BaCaPd4Sn2 (P-6m2) was studied in r2SCAN, where its Ca quadrupolar coupling magnitude equals 2.53 MHz, its highest-frequency Ca NQR line equals 0.542 MHz, its main component V<sub>zz</sub> of the EFG tensor at Sn equals 17.0 ×10²¹ V/m² and its asymmetry parameter η of the Sn EFG tensor equals 0.00.

hexagonal Ba<sub>4</sub>Au<sub>9</sub>In<sub>13</sub> (No. 187) was studied in r2SCAN, where its Au–In nearest-neighbor distance equals 2.74 Å and its Ba–Au nearest-neighbor distance equals 3.53 Å.

orthorhombic Rh<sub>14</sub>IrPt (No. 38) was studied in r2SCAN, where its E<sub>form</sub> equals 0.02 eV atom⁻¹.

The 155Gd Mössbauer spectrum of Gd (Fm-3m) was studied in r2SCAN, where its isomer shift δ at the Gd site referred to a source embedded in SmPd<sub>3</sub> equals 0.10 mm/s, its Gd quadrupole coupling constant equals 1.95 mm/s, its main component V<sub>zz</sub> of the EFG tensor at Gd equals 4.43 ×10²¹ V/m² and its asymmetry parameter η of the Gd EFG tensor equals 0.00.